Simulation summary

Ba4Pd2CuAuP4 [Imm2]; SOGGA; volume: 23.2 Å3/atom